Calculated properties

compound	space group	functional	remark	result
hexagonal TiAg2	#191	PBEsol+SOC	-	electronic density of states near the Fermi level (within about 0.2 eV) 0.866 states/eV per atom
rhombohedral NiGeO3	#148	HSEsol	without LO-TO splitting	highest Γ-point phonon frequency 733 cm⁻¹
cubic Ta6PdSb	#200	PBEsol	-	cell volume per atom 17.5 Å³/atom
MgPtPd2	P4/mmm	PBEsol	-	C13 151.8 GPa; C33 221.0 GPa; C44 91.45 GPa; Hill-averaged Poisson ratio 0.341; longitudinal wave velocity of the polycrystalline aggregate 4.570 km s⁻¹; S-wave velocity of the polycrystalline material 2.242 km s⁻¹